When F on N's site next to S on N's site in wurtzite GaN in P63mc (charge +1, atom: S with 4 Ga at 2.26 to 2.38 Å, part of the defect) is calculated with DFT (r2SCAN), the ground-state partial charge on sulfur from Bader analysis is -1.01 e.
We ran DFT (r2SCAN) on the Sb-S pair (Sb_Ge–S_Ge) in diamond-cubic germanium (at the measured lattice, charge +1, atom: S with 3 Ge at 2.39 Å, part of the defect) and found that its ground-state partial charge on sulfur from Bader analysis is -0.80 e.
When diffusion of interstitial S in platinum in Fm-3m (at the highest saddle for diffusion in three dimensions, S next to 5 Pt) is calculated with DFT (r2SCAN) (remark: run without spin, though r2SCAN would give the crystal moments), the QTAIM atomic charge q(S) is 0.04 e and the sulfur atomic volume V from Bader partitioning is 10.4 Å³.
We ran DFT (r2SCAN) on substitutional S (S_Ru) in ruthenium metal in P63/mmc (96-site supercell) and found that its QTAIM atomic charge q(S) is -0.54 e, its shortest S-Ru interatomic distance is 2.36 Å, its displacement of S from the ideal lattice site is 0.48 Å, its number of atoms in the first coordination shell around S is 6, its V_rel is 1.4 Å³ and its lowest principal component of the defect's elastic dipole is 1.6 eV.